At the r²SCAN level, La$_3$BiO$_4$Se$_3$ [Amm2, no. 38] shows a formation energy from the elements of -2.56 eV per atom. At the r2SCAN+rVV10 level, PbCu$_2$(AsO$_4$)(OH)$_3$·2H$_2$O [P2$_1$/c, no. 14] shows a formation energy from the elements of -1.11 eV per atom. According to r²SCAN, La$_6$Cu$_5$Au [Immm, no. 71] has a formation energy from the elements of -0.23 eV per atom. According to r²SCAN, Sc6C2O2N [C2/m] has a formation energy from the elements of -1.97 eV per atom.